First-principles data

Crystal  Symmetry  Case  Theory  Result
Mg2CoGa8  P4/mmm, No. 123  -  r2SCAN  states at the Fermi level per eV per atom of its element (Co 3d) 0.72; states at the Fermi level per eV per atom of its element (Ga 4s) 0.094; states at the Fermi level per eV per atom of its element (Ga 4p) 0.25
Cs2MgU2Se6  C2/m, No. 12  -  r²SCAN+rVV10  band centre from the Fermi level (filled shells, Se 4p) -2.75 eV
SrLa2Fe6Si6  I4/mmm  -  r2SCAN  hydrostatic bulk modulus 76.9 GPa
GdRu2Si2  I4/mmm  155Gd Mössbauer spectrum  r2SCAN  isomer shift against a source in SmPd3 (Gd) 0.46 mm/s; quadrupole coupling (Gd) -8.51 mm/s; field gradient Vzz (Gd) -19.3 ×10²¹ V/m²; field gradient's asymmetry (Gd) 0.00
TlCe2S6  Immm, No. 71  -  r²SCAN+rVV10  nearest neighbours (S–S) 2.07 Å; nearest neighbours (Ce–S) 2.80 Å; nearest neighbours (Tl–S) 3.31 Å
YAg2F6  C2/m, No. 12  -  r²SCAN shifted to the HSE06 gap  refractive index at long wavelengths 2.32; electronic permittivity 5.40; refractive index at 589 nm 1.37; birefringence at long wavelengths 1.625; birefringence at 589 nm 1.118; onset of direct absorption at 1 per μm 0.89 eV
Zn5In  C2/m, No. 12  -  r2SCAN  volume 17 Å³ per atom
Ba3Pt2Ag2Zn4  P-3m1, No. 164  -  r2SCAN  unscreened plasma energy of free electrons 3.84 eV; least unscreened plasma energy over polarisations 2.67 eV; lowest plasmon 6.80 eV; plasmonic quality −ε1/ε2 at 633 nm 0.30; sunlight absorbed by an opaque piece 42 %; daylight through a 10 nm film 33 %
GaSbO3  Cc, No. 9  -  r²SCAN shifted to the HSE06 gap  refractive index at 589 nm (along b) 2.03; refractive index at 589 nm (at 51° from a) 2.03; refractive index at 589 nm (at 29° from c) 2.11
Mg2SbO2(AsO4)  Cmcm, No. 63  121Sb Mössbauer resonance  r2SCAN  isomer shift against InSb (Sb) -4.44 mm/s; quadrupole coupling (Sb) 12.61 mm/s; field gradient Vzz (Sb) -28.8 ×10²¹ V/m²; field gradient's asymmetry (Sb) 0.20
CrCoNiGa  F-43m, No. 216  -  r2SCAN  plasma frequency 2.17 eV; rms Fermi velocity 2.15 ×10⁵ m/s; resistivity times mean free path 24.5 ×10⁻¹⁶ Ω m²; spin polarisation of current 76 %
In2GaBi2  Ibam, No. 72  -  r²SCAN+rVV10  permittivity at 633 nm (ε1) -34; permittivity at 633 nm (ε2) 28
Cs2CuF8  C2/m  -  r2SCAN  field gradient Vzz (Cs) 6.15 ×10²¹ V/m²; field gradient's asymmetry (Cs) 0.45; quadrupole coupling size (Cs) 0.510 MHz; highest NQR line (Cs) 0.107 MHz; field gradient Vzz (Cu) -14.9 ×10²¹ V/m²; field gradient's asymmetry (Cu) 0.01
PtOF2  Pca21  -  r²SCAN+rVV10  hole density of states mass 11 m_e; effective density of valence states at 300 K 9.7e+20 per cm³; distance to the next valence band 0.04 eV
AlPSe3S  P1  -  r²SCAN+rVV10  bulk over shear modulus 1.59; longitudinal sound speed 3.68 km/s; transverse sound speed 2.15 km/s; mean sound speed 2.38 km/s; Debye temperature 243 K; minimum lattice thermal conductivity 0.52 W/(m K)
ZrTi2Ga5  I4/mmm, No. 139  -  r2SCAN  shear modulus 77.7 GPa; Young's modulus 191 GPa; Poisson ratio 0.23; density 6.85 g/cm³; hydrostatic bulk modulus 116 GPa; universal anisotropy index 0.12